Within r2SCAN, tetragonal Sn₂Y₄N (#139) (remark: metallic, and in good metals electrons carry most of the heat) is found to have an electronic thermal conductivity by Wiedemann Franz at 300 K of 5.1 W/(m K), a bulk over shear modulus of 1.89, a longitudinal sound speed of 4.83 km/s, a transverse sound speed of 2.69 km/s, a mean sound speed of 2.99 km/s, a Debye temperature of 304 K and a minimum lattice thermal conductivity of 0.66 W/(m K).
trigonal BaZn₃B₂O₆F₂ (#147) was studied in r2SCAN, where its field gradient Vzz (Ba) equals 5.04 ×10²¹ V/m², its field gradient's asymmetry (Ba) equals 0.00, its quadrupole coupling size (Ba) equals 28.8 MHz, its highest NQR line (Ba) equals 14.4 MHz, its field gradient Vzz (B) equals 2.66 ×10²¹ V/m² and its field gradient's asymmetry (B) equals 0.00.
monoclinic NH₄CaBr₃ (#4) was studied in r2SCAN with spin–orbit coupling, where its valence spin splitting equals 0.00 meV and its conduction spin splitting equals 0.00 meV.
orthorhombic C₈H₁₂MnN₂O₄S (#26) was studied in r2SCAN+rVV10, where its energy above hull equals 146 meV/atom, its cohesive energy equals 4.66 eV/atom and its density equals 1.85 g/cm³.
orthorhombic AgPtLa (#63) was studied in r2SCAN, where its electrons per atom (filled shells, La 5d) equals 2.2, its band centre from the Fermi level (filled shells, La 5d) equals -2.83 eV, its electrons per atom (filled shells, La 4f) equals 0.2, its band centre from the Fermi level (filled shells, La 4f) equals -2.57 eV, its electrons per atom (filled shells, Pt 5d) equals 9.0 and its band centre from the Fermi level (filled shells, Pt 5d) equals -3.32 eV.
tetragonal Pd₉Mn₂Ta (#123) was studied in r2SCAN, where its largest spin moment within a sphere equals 4.21 μB.
Within r2SCAN shifted to the HSE06 gap, trigonal Al₂SrC₂ (#164) is found to have a theoretical onset above band gap of 1.02 eV, an onset of direct absorption at 10 per μm of 2.22 eV, a direct absorption at 589 nm of 0.00 per μm and an efficiency of an ideal solar cell 0.5 μm thick by direct absorption of 8.5 %.
Within r2SCAN, tetragonal Sn₄MoTi (#140) is found to have a states at Fermi level with spin-orbit coupling of 0.33 per eV per atom.
Within r2SCAN, tetragonal In₂Sr₅Ge (#140) is found to have a field gradient Vzz (In) of -6.95 ×10²¹ V/m², a field gradient's asymmetry (In) of 0.52, a quadrupole coupling size (In) of 130 MHz, a highest NQR line (In) of 21.1 MHz, a field gradient Vzz (Ge) of 1.42 ×10²¹ V/m² and a field gradient's asymmetry (Ge) of 0.00.
Within HSE06, rhombohedral Co₃Sb₄O₆F₆ (#146) is found to have a theoretical least direct gap of 3.67 eV and a theoretical band gap with spin-orbit coupling of 3.63 eV.
Sc2CoGa (Fm-3m) was studied in r2SCAN, where its shear modulus equals 58.0 GPa, its Young's modulus equals 144 GPa, its Poisson ratio equals 0.24, its density equals 5.21 g/cm³, its hydrostatic bulk modulus equals 92.6 GPa and its universal anisotropy index equals 0.62.
Na4Ni5(PO4)2(P2O7)2 (P21/c) was studied in r2SCAN+U, where its mean Bader basin volume (Na) equals 8.7 Å³, its mean Bader basin volume (Ni) equals 9.1 Å³, its mean Bader basin volume (P) equals 2.8 Å³ and its mean Bader basin volume (O) equals 14.7 Å³.
cubic Fe₄NbZr (#216) was studied in r2SCAN, where its bulk modulus equals 151 GPa.
Sc3Cu2Zn (P-3m1) was studied in r2SCAN, where its unscreened plasma energy of free electrons equals 4.44 eV, its least unscreened plasma energy over polarisations equals 4.21 eV, its lowest plasmon equals 13.16 eV, its plasmonic quality −ε1/ε2 at 633 nm equals 0.09, its sunlight absorbed by an opaque piece equals 44 % and its daylight through a 10 nm film equals 45 %.
Within r2SCAN, tetragonal LiSr₂C₃H (#127) is found to have a volume of 15 Å³/atom.
Within r2SCAN, orthorhombic Y₂BaO₄ (#62) is found to have a bulk modulus of 125 GPa.
Within r2SCAN+U, triclinic Mo₂La₃O₁₀ (#1) is found to have a mean Bader charge (La) of 2.21 e, a mean Bader charge (Mo) of 2.71 e and a mean Bader charge (O) of -1.21 e.
Within r2SCAN, La2YGa (Cmcm) is found to have a formation energy of -0.3 eV/atom.
Within r2SCAN+U shifted to the HSE06 gap, triclinic WFeLaCaO₆ (#1) is found to have a theoretical onset above band gap of 0.71 eV, an onset of direct absorption at 10 per μm of 3.36 eV, a direct absorption at 589 nm of 0.91 per μm and an efficiency of an ideal solar cell 0.5 μm thick by direct absorption of 18.9 %.
monoclinic C₈H₁₂N₂O₈Zn (#14) was studied in r2SCAN+rVV10, where its quadrupole coupling size (Zn) equals 1.77 MHz and its highest NQR line (Zn) equals 0.499 MHz.
Within HSE06, monoclinic RuNiSrO₆ (#5) is found to have a theoretical band gap of 1.4 eV.
Within r2SCAN+rVV10, cubic Ba₄P₂S (#227) is found to have a bulk over shear modulus of 5.77, a longitudinal sound speed of 3.20 km/s, a transverse sound speed of 1.20 km/s, a mean sound speed of 1.36 km/s, a Debye temperature of 117 K and a minimum lattice thermal conductivity of 0.26 W/(m K).
Within r2SCAN with spin–orbit coupling, monoclinic ThCaLi₂S₄ (#10) is found to have a r2SCAN gap with the coupling of 2.51 eV.
orthorhombic AlCr₅ (#65) was studied in r2SCAN shifted to the HSE06 gap, where its refractive index at 589 nm (along a) equals 3.98, its refractive index at 589 nm (along b) equals 3.67 and its refractive index at 589 nm (along c) equals 3.66.